Calculated properties

Compound  Space group  System  Method  Remark  Result  measured
YAlO3  R-3c  (11-20) surface, 10.6 Å film  SCAN  doubtful: it includes the strain energy of another functional's geometry  surface energy per unit area 1.60 J m-2  -
ordered MoSe0.5Te1.5  No. 156  neutral Te-site vacancy (VTe) (site 1 of 3), 24 atoms per supercell  rev-vdW-DF2  doubtful  calculated energy of the lowest unoccupied state relative to the highest occupied state 0.172 eV  -
dinickel germanide (Ni2Ge)  No. 194  -  PET-OMAD-S (machine-learned potential)  -  V/N 11.4 Å3/atom  -
orthorhombic tridymite (silica)  No. 20  (110) surface, slab thickness = 4.4 Å  HSE06@PBE  -  calculated Eg 7.45 eV  bulk SiO2 (phase not stated): band gap 9.0 eV (300 K)